Computed values

According to r²SCAN, omega-phase Ti (at 600 K) (remark: metallic, and in good metals electrons carry most of the heat; by r2SCAN, their part is 13 W/(m K) at 300 K; the lattice part leaves out scattering by electrons, so may be too high) has a lattice thermal conductivity of 8.9 W/(m K), an isotopically pure lattice thermal conductivity of 9.3 W/(m K), a lattice thermal conductivity in 100 nm grains of 7.4 W/(m K), a lattice thermal diffusivity of 3.7 mm²/s, an isochoric heat capacity of 2.39 MJ/(m³ K) and a heat capacity weighted anharmonic linewidth percent of frequency of 2.3.
According to r²SCAN+rVV10, AuF in P21/m (at 300 K) has a lattice thermal conductivity of 11 W/(m K), an isotopically pure lattice thermal conductivity of 11 W/(m K), a lattice thermal conductivity in 100 nm grains of 7.9 W/(m K), a lattice thermal diffusivity of 4.1 mm²/s, an isochoric heat capacity of 2.56 MJ/(m³ K) and a heat capacity weighted anharmonic linewidth percent of frequency of 2.0.
According to r²SCAN, NaErO2 in C2/c (at 300 K) has a lattice thermal conductivity (a) of 5.6 W/(m K), a lattice thermal conductivity (b) of 5.4 W/(m K) and a lattice thermal conductivity (c) of 6.7 W/(m K).
According to r²SCAN, ZnInCrS4 in Imma (at 300 K) has a lattice thermal conductivity of 8.2 W/(m K), an isotopically pure lattice thermal conductivity of 8.2 W/(m K), a lattice thermal conductivity in 100 nm grains of 3.6 W/(m K), a lattice thermal diffusivity of 4.3 mm²/s, an isochoric heat capacity of 1.89 MJ/(m³ K) and a heat capacity weighted anharmonic linewidth percent of frequency of 1.4.
According to r²SCAN, BaMg2O3 in Immm (at 300 K) has a lattice thermal conductivity of 9.6 W/(m K), an isotopically pure lattice thermal conductivity of 9.8 W/(m K), a lattice thermal conductivity in 100 nm grains of 6.6 W/(m K), a lattice thermal diffusivity of 3.8 mm²/s, an isochoric heat capacity of 2.51 MJ/(m³ K) and a heat capacity weighted anharmonic linewidth percent of frequency of 1.8.
According to r²SCAN, Ag2Ga2TeS3 in C2 (at 300 K) has a lattice thermal conductivity of 0.64 W/(m K), an isotopically pure lattice thermal conductivity of 0.64 W/(m K), a lattice thermal conductivity in 100 nm grains of 0.55 W/(m K), a lattice thermal diffusivity of 0.39 mm²/s, an isochoric heat capacity of 1.63 MJ/(m³ K) and a heat capacity weighted anharmonic linewidth percent of frequency of 4.4.
According to r²SCAN+rVV10, Ba2CaAl2As4 in C2/m (at 600 K) has a lattice thermal conductivity (a) of 1.1 W/(m K), a lattice thermal conductivity (b) of 2.1 W/(m K) and a lattice thermal conductivity (c) of 0.99 W/(m K).
According to r²SCAN+rVV10, Sr3Y2UP6 in C2/m (at 600 K) has a lattice thermal conductivity of 4.2 W/(m K), an isotopically pure lattice thermal conductivity of 4.2 W/(m K), a lattice thermal conductivity in 100 nm grains of 2.8 W/(m K), a lattice thermal diffusivity of 2.6 mm²/s, an isochoric heat capacity of 1.61 MJ/(m³ K) and a heat capacity weighted anharmonic linewidth percent of frequency of 1.7.
At the r²SCAN+U level, NiCoMnF6 in P42nm (at 300 K) shows a lattice thermal conductivity (a) of 6.9 W/(m K), a lattice thermal conductivity (b) of 6.9 W/(m K) and a lattice thermal conductivity (c) of 9.3 W/(m K).
According to r²SCAN+U, Ba3MnSb2O9 in C2/c (at 300 K) has a lattice thermal conductivity of 1.7 W/(m K), an isotopically pure lattice thermal conductivity of 1.7 W/(m K), a lattice thermal conductivity in 100 nm grains of 1.6 W/(m K), a lattice thermal diffusivity of 0.75 mm²/s, an isochoric heat capacity of 2.30 MJ/(m³ K) and a heat capacity weighted anharmonic linewidth percent of frequency of 3.5.
According to r²SCAN, MnSe in P63mc (at 300 K) has a lattice thermal conductivity of 9.3 W/(m K), an isotopically pure lattice thermal conductivity of 9.5 W/(m K), a lattice thermal conductivity in 100 nm grains of 4.7 W/(m K), a lattice thermal diffusivity of 5.9 mm²/s, an isochoric heat capacity of 1.57 MJ/(m³ K) and a heat capacity weighted anharmonic linewidth percent of frequency of 1.6.
According to r²SCAN, BaLu2O4 in Cmcm (at 300 K) has a lattice thermal conductivity (a) of 10 W/(m K), a lattice thermal conductivity (b) of 6.3 W/(m K) and a lattice thermal conductivity (c) of 6.1 W/(m K).
At the r²SCAN level, Mg2VSbO6 in R3 (at 300 K) shows a lattice thermal conductivity (a) of 12 W/(m K), a lattice thermal conductivity (b) of 12 W/(m K) and a lattice thermal conductivity (c) of 13 W/(m K).
According to r²SCAN+rVV10, MoSeS in P-6m2 (at 600 K) has a lattice thermal conductivity (a) of 34 W/(m K), a lattice thermal conductivity (b) of 34 W/(m K) and a lattice thermal conductivity (c) of 0.70 W/(m K).
At the r²SCAN level, La3TaO7 in P-1 (at 600 K) shows a lattice thermal conductivity (a) of 2.1 W/(m K), a lattice thermal conductivity (b) of 1.9 W/(m K) and a lattice thermal conductivity (c) of 2.7 W/(m K).
At the r²SCAN+U level, Ga4Cr2O9 in P-3c1 (at 300 K) shows a lattice thermal conductivity of 14 W/(m K), an isotopically pure lattice thermal conductivity of 14 W/(m K), a lattice thermal conductivity in 100 nm grains of 7.2 W/(m K), a lattice thermal diffusivity of 4.5 mm²/s, an isochoric heat capacity of 3.12 MJ/(m³ K) and a heat capacity weighted anharmonic linewidth percent of frequency of 1.4.
According to r²SCAN+U, MgScMoO4 in Imma (at 600 K) has a lattice thermal conductivity (a) of 14 W/(m K), a lattice thermal conductivity (b) of 13 W/(m K) and a lattice thermal conductivity (c) of 14 W/(m K).
At the r²SCAN+rVV10 level, Sr4SeS3 in P4/mmm (at 600 K) shows a lattice thermal conductivity of 4.2 W/(m K), an isotopically pure lattice thermal conductivity of 4.3 W/(m K), a lattice thermal conductivity in 100 nm grains of 2.9 W/(m K), a lattice thermal diffusivity of 2.9 mm²/s, an isochoric heat capacity of 1.46 MJ/(m³ K) and a heat capacity weighted anharmonic linewidth percent of frequency of 2.8.
At the r²SCAN+rVV10 level, Ba4OBr6 in P63mc (at 300 K) shows a lattice thermal conductivity (a) of 0.74 W/(m K), a lattice thermal conductivity (b) of 0.74 W/(m K) and a lattice thermal conductivity (c) of 0.70 W/(m K).
According to r²SCAN, Y3MnInS7 in P63 (at 600 K) has a lattice thermal conductivity of 0.76 W/(m K), an isotopically pure lattice thermal conductivity of 0.76 W/(m K), a lattice thermal conductivity in 100 nm grains of 0.69 W/(m K), a lattice thermal diffusivity of 0.41 mm²/s, an isochoric heat capacity of 1.87 MJ/(m³ K) and a heat capacity weighted anharmonic linewidth percent of frequency of 6.9.
According to r²SCAN, Rb2Tl2PdO6 in C2/m (at 600 K) has a lattice thermal conductivity (a) of 1.8 W/(m K), a lattice thermal conductivity (b) of 1.6 W/(m K) and a lattice thermal conductivity (c) of 1.0 W/(m K).
According to r²SCAN+rVV10, Y2Se3 in Fddd (at 300 K) has a lattice thermal conductivity (a) of 3.7 W/(m K), a lattice thermal conductivity (b) of 3.4 W/(m K) and a lattice thermal conductivity (c) of 3.5 W/(m K).
At the r²SCAN level, MgAl2SiN4 in I-42m (at 600 K) shows a lattice thermal conductivity (a) of 53 W/(m K), a lattice thermal conductivity (b) of 53 W/(m K) and a lattice thermal conductivity (c) of 49 W/(m K).
According to r²SCAN, Tb3Au3Sb4 in I-43d (at 600 K) has a lattice thermal conductivity of 0.71 W/(m K), an isotopically pure lattice thermal conductivity of 0.72 W/(m K), a lattice thermal conductivity in 100 nm grains of 0.55 W/(m K), a lattice thermal diffusivity of 0.42 mm²/s, an isochoric heat capacity of 1.70 MJ/(m³ K) and a heat capacity weighted anharmonic linewidth percent of frequency of 3.5.
According to r²SCAN+U, Mg2Mn(PO4)2 in P21/c (at 300 K) has a lattice thermal conductivity (a) of 6.0 W/(m K), a lattice thermal conductivity (b) of 4.5 W/(m K) and a lattice thermal conductivity (c) of 6.1 W/(m K).
At the r²SCAN level, LaMn2SiN in Cmcm (at 300 K) shows a lattice thermal conductivity of 10 W/(m K), an isotopically pure lattice thermal conductivity of 10 W/(m K), a lattice thermal conductivity in 100 nm grains of 5.9 W/(m K), a lattice thermal diffusivity of 4.6 mm²/s, an isochoric heat capacity of 2.26 MJ/(m³ K) and a heat capacity weighted anharmonic linewidth percent of frequency of 0.83.
According to r²SCAN, Mg3ZnO4 in Cmmm (at 600 K) has a lattice thermal conductivity of 8.8 W/(m K), an isotopically pure lattice thermal conductivity of 8.9 W/(m K), a lattice thermal conductivity in 100 nm grains of 6.2 W/(m K), a lattice thermal diffusivity of 2.1 mm²/s, an isochoric heat capacity of 4.10 MJ/(m³ K) and a heat capacity weighted anharmonic linewidth percent of frequency of 3.7.
At the r²SCAN level, zircon-type EuCrO4 (at 600 K) shows a lattice thermal conductivity (a) of 2.8 W/(m K), a lattice thermal conductivity (b) of 2.8 W/(m K) and a lattice thermal conductivity (c) of 3.5 W/(m K).
At the r²SCAN level, Sr6CdHf(BO3)6 in R-3 (at 300 K) shows a lattice thermal conductivity (a) of 1.4 W/(m K), a lattice thermal conductivity (b) of 1.4 W/(m K) and a lattice thermal conductivity (c) of 1.8 W/(m K).
At the r²SCAN level, Cs2PtC2 in P-3m1 (at 300 K) shows a lattice thermal conductivity (a) of 1.1 W/(m K), a lattice thermal conductivity (b) of 1.1 W/(m K) and a lattice thermal conductivity (c) of 15 W/(m K).
According to r²SCAN, PrYbS3 in Cmcm (at 300 K) (remark: metallic, and in good metals electrons carry most of the heat; the lattice part leaves out scattering by electrons, so may be too high) has a lattice thermal conductivity of 2.9 W/(m K), an isotopically pure lattice thermal conductivity of 2.9 W/(m K), a lattice thermal conductivity in 100 nm grains of 2.0 W/(m K), a lattice thermal diffusivity of 1.8 mm²/s, an isochoric heat capacity of 1.64 MJ/(m³ K) and a heat capacity weighted anharmonic linewidth percent of frequency of 1.7.
According to r²SCAN+rVV10, AgCd2InSe4 in I-42m (at 300 K) has a lattice thermal conductivity of 1.4 W/(m K), an isotopically pure lattice thermal conductivity of 1.4 W/(m K), a lattice thermal conductivity in 100 nm grains of 0.98 W/(m K), a lattice thermal diffusivity of 1.0 mm²/s, an isochoric heat capacity of 1.43 MJ/(m³ K) and a heat capacity weighted anharmonic linewidth percent of frequency of 3.7.